Calculated properties

PBEsol on HSE06 geometries predicts that a nearest-neighbor Si_Hf–Zr_Hf pair in baddeleyite-type hafnium oxide (charge +1, spin 1/2, about C1 symmetry, nucleus: Hf with 7 O at 2.02 to 2.27 Å, 2.15 Å from the atom with the most spin) (remark: the isotropic part lacks core polarization) has a ¹⁷⁷Hf Fermi contact hyperfine interaction of -6.81 MHz and a ¹⁷⁷Hf anisotropic hyperfine parameter b (A∥ = a + 2b) of 0.69 MHz.